LAK predicts that NbZrP in Pnma has a density of states within about 0.4 eV of the Fermi energy of 0.505 states/eV per atom. PBEsol predicts that Ga5Al5C6P2 in P3m1 has a density of states within about 0.4 eV of the Fermi energy of 0.057 states/eV per atom. PBE+D3(BJ) gives PdS2 in Pbca ((010)-plane biaxial strain: +0.8%) a density of states within about 0.4 eV of the Fermi energy of 0.192 states/eV per atom, an energy difference ΔE with respect to the unstrained lattice of 0.924 meV atom⁻¹ and a mean biaxial stress (tension positive) of 1.135 GPa. LDA gives TaNbVN3 in P-6m2 (P-6m2-type order, 0% pairs of dissimilar atoms) a density of states within about 0.4 eV of the Fermi energy of 0.168 states/eV per atom and an energy relative to the P3m1 ordering of 1.755 meV atom⁻¹. r2SCAN gives HfW3Mo2N6 in P-3m1 (at 4 GPa) a density of states within about 0.4 eV of the Fermi energy of 0.369 states/eV per atom. TPSS gives Nb2AsP in Cm (-4.5% [100] uniaxial strain) a density of states within about 0.4 eV of the Fermi energy of 0.249 states/eV per atom. LDA predicts that Ni8SiGe7 in Pm ((001)-plane biaxial strain: +2.4%) (remark: doubtful: the average over energy may be far from the value at the Fermi level itself, and can even change the other way) has a density of states within about 0.4 eV of the Fermi energy of 0.302 states/eV per atom. PBEsol predicts that Nb5N6 in P63/mcm (+1.2% [11-20] uniaxial strain) (remark: doubtful) has a density of states within about 0.4 eV of the Fermi energy of 0.287 states/eV per atom.